* cobalt aluminum boride (CoAlB) (Pmmm): r2SCAN (remark: the magnetic order is undecided) largest atomic moment 0.91 μB, magnetisation 0.27 T, size of the spin polarisation at Fermi level 5 %, lead of parallel spins over the best other order 3 meV per magnetic atom
* manganese zirconium oxide (MnZrO₃) (R3c): r²SCAN+U largest atomic moment 4.17 μB, magnetisation 0.00 T, lead of parallel spins over the best other order -28 meV per magnetic atom
* RbLiFe2O4 (R3): r²SCAN+U largest atomic moment 3.69 μB, magnetisation 0.00 T, lead of parallel spins over the best other order -305 meV per magnetic atom
* Mn-Sn compound Mn₇Sn (Amm2): r2SCAN largest atomic moment 3.95 μB, magnetisation 0.39 T, size of the spin polarisation at Fermi level 1 %, lead of parallel spins over the best other order -119 meV per magnetic atom
* NiB₄N₄ (Pmm2): r2SCAN (remark: the magnetic order is undecided) largest atomic moment 0.83 μB, magnetisation 0.10 T, size of the spin polarisation at Fermi level 47 %, lead of parallel spins over the best other order 0.0 meV per magnetic atom
* strontium titanium oxide (SrTi₃O₄) (P2₁/m): r²SCAN+U largest atomic moment 0.43 μB, magnetisation 0.00 T, lead of parallel spins over the best other order -3 meV per magnetic atom
* hafnium vanadium carbide (Hf₃V₂C₂) (I4/mmm): PBEsol largest atomic moment 0.94 μB, magnetisation 0.00 T, size of the spin polarisation at Fermi level 0.00 %, lead of parallel spins over the best other order -51 meV per magnetic atom
* Hf2V (I4/mcm): r2SCAN largest atomic moment 1.92 μB, magnetisation 0.00 T, size of the spin polarisation at Fermi level 0.00 %, lead of parallel spins over the best other order -57.8 meV per magnetic atom
* Ni-Pt-Zn compound Ni₈Pt₃Zn (P4/mmm): PBEsol (remark: the magnetic order is undecided) largest atomic moment 0.66 μB, magnetisation 0.40 T, size of the spin polarisation at Fermi level 60 %, lead of parallel spins over the best other order 4 meV per magnetic atom
* titanium iron nitride (Ti₃FeN) (Pm3̄m): r2SCAN largest atomic moment 2.91 μB, magnetisation 0.36 T, size of the spin polarisation at Fermi level 16 %, lead of parallel spins over the best other order 4 meV per magnetic atom
* Ni-Pd-Au compound NiPdAu (Cmcm): r2SCAN largest atomic moment 1.02 μB, size of the spin polarisation at Fermi level 58 %
* cobalt titanium tungsten sulfide (CoTiW₂S₆) (Pmmn): r²SCAN+rVV10 largest atomic moment 1.72 μB, magnetisation 0.00 T, size of the spin polarisation at Fermi level 0.00 %, lead of parallel spins over the best other order -80 meV per magnetic atom